Computed values

- gas-phase dissociative ionization e⁻ + Ru(CO)2(CNMe) → Ru(CO)2⁺ + CNMe + 2 e⁻, CNMe: methyl isocyanide: B2GP-PLYP-D3(BJ)//ωB97X-D3(BJ) (remark: not checked against measurements) thermochemical threshold energy at 0 K 9.84 eV
- hydroxylated m-ZrO2(-111) surface (4.5 bridging OH/nm²), reaction C4H9O2* + H2 → C4H10O2 + H* at a full inhibitor layer of butanal (bound by butanal + H* → C4H9O*; 3.0 per nm²), 1.33 nm² supercell, gas pressure 10 Pa: transition-state theory on optB88-vdW//r2SCAN+rVV10 (remark: r2SCAN+rVV10 missed its lab check on layers' densities and losses; the reference surface relaxed to a lower form) log10 of the net rate per site in s⁻¹, ignoring competing reactions (150 °C) -25.3, log10 of the net rate per site in s⁻¹, ignoring competing reactions (250 °C) -18.9, log10 of the net rate per site in s⁻¹, ignoring competing reactions (350 °C) -14.6, log10 of the net rate per site in s⁻¹, ignoring competing reactions (450 °C) -11.4